Simulation summary

Pb4ScTiZr4 (P4/m); r2SCAN+SOC; formation enthalpy -0.3 eV/atom
BaLuCuFeO5 (P4mm), -0.75% uniaxial strain along [110]; r2SCAN (remark: not the ground state); net magnetic moment μ 0.5 μB/atom